Computed values

Formula, System, Functional, Remark, "Distance from the C atom to its nearest neighbour, S (charge +4) [Å]", Displacement of the C atom from the lattice site (charge +4) [Å], "Distance from the C atom to its nearest neighbour, S (charge +3) [Å]", Displacement of the C atom from the lattice site (charge +3) [Å], "Distance from the C atom to its nearest neighbour, S (charge +2) [Å]", Displacement of the C atom from the lattice site (charge +2) [Å]
cubic zinc(II) sulfide, substitutional carbon on the sulfur site (CS), HSE06, this charge state isn't settled, 1.68, 2.43, 1.77, 2.29, 1.72, 1.14